First-principles data

According to binary-encounter-Bethe (BEB) theory on Hartree-Fock orbitals with an ωB97M-V threshold, gaseous PtO3 (name: platinum trioxide) (remark: not checked against measurements; its ionization threshold is unsure) has a total electron-impact ionization cross section at 12 eV of 0.0998 Å² and a total electron-impact ionization cross section at 15 eV of 0.465 Å². According to DFT-PBEsol, the band of the umbrella of CH3 bonded to Si (3 modes per cell) at the reacting site after the step SiMe3(NMe2) → SiMe3* + NMe2* on bare Cu(111) (0.9 nm² cell) (remark: not checked against measurements; the product may have lower forms) has an infrared intensity (per cell, field normal to the surface) of 1.7 km/mol. According to transition-state theory on RPBE with PBEsol's prefactor, a single In adatom on Rh(110) (remark: the same calculation in r2SCAN+rVV10 missed its lab check on barriers) has a rate per path of hopping in the easiest direction (25 °C) of 4.3e+07 s⁻¹, a rate per path of hopping in the easiest direction (100 °C) of 3.6e+08 s⁻¹, a rate per path of hopping in the easiest direction (250 °C) of 4.1e+09 s⁻¹ and a rate per path of hopping in the easiest direction (400 °C) of 1.6e+10 s⁻¹. At the B3LYP-D4/C-PCM with no outer waters level, [PtI(H2O)3]⁺(aq) (S = 0 state in square-planar geometry) shows a bond length from Pt to I of 2.607 Å, a shortest bond length from Pt to water of 2.045 Å and a longest bond length from Pt to water of 2.135 Å. At the vdW-DF2 level, N2O adsorbed on bare Al(111) (coverage 0.91 per nm², reacted: split into N2 (unbound) and O (on Al), 1 N-O bond opened) (remark: the same calculation in r2SCAN+rVV10 missed its lab check; other products may be lower) shows a reactive adsorption energy from the gas (negative if exothermic) of -5.50 eV. At the r2SCAN+rVV10 level, the band of the C-H stretch of CH3 bonded to two Si (the highest in wavenumber of 3 such; one mode per cell) at the reacting site after the step SiMe3(NMe2) → SiMe3* + NMe2* on adsorbate-free β-Si3N4(0001) surface (in-plane cell area of 1.5 nm²) (remark: not checked against measurements; the product may have lower forms) shows an infrared intensity (per cell, field normal to the surface) of 0.1 km/mol. At the RPBE on rescaled r2SCAN geometries level, an unsupported 1.14-nm-thick nanosheet with (10-10) faces, made of Al3Cu2 in P-3m1, no. 164 (10 atomic layers, Al-terminated on both sides, T = 300 K, transport along [0001]) (remark: not checked against measurements) shows a ballistic conductance per width (Fermi level shifted by -0.2 eV) of 6.56 G₀/nm, a ballistic conductance per width (Fermi level shifted by -0.1 eV) of 6.28 G₀/nm, a ballistic conductance per width (Fermi level shifted by +0.1 eV) of 5.39 G₀/nm and a ballistic conductance per width (Fermi level shifted by +0.2 eV) of 5.99 G₀/nm. At the HSE06 on r2SCAN geometries level, an O atom (bonded to 3 Ga; 2.84 Å from the defect) at interstitial H (charge -1; as a hydroxyl; nearest metals Ga at 2.4 Å, Ga at 2.5 Å, Ga at 2.7 Å, Ga at 2.9 Å and Ga at 3.2 Å) in glassy Ga2O3 (remark: such values missed their lab check; a learned potential made the glass; metals trap two of the electrons; includes a lasting rearrangement of the glass) shows a quadrupole coupling C_Q of ¹⁷O of 6.81 MHz.